DFT results

DFT-PBEsol gives Ga7P5As2 (space group #160) (cell parameters taken from Al7P5As2) (remark: doubtful) a mean clamped-ion dielectric constant of 11.58 and a polarization-averaged long-wavelength refractive index of 3.403. hybrid DFT (HSE06) predicts that VMoGe4 (space group #12) (remark: without LO-TO splitting) has a highest-frequency Γ mode without LO–TO splitting of 293 cm^-1. hybrid DFT (HSE06) gives TlGeSbCl6 (space group #149) a computed smallest direct gap of 3.422 eV. HSEsol gives TiRuCoGa (space group #216) a mean atomic volume of 12.6 Å³/atom.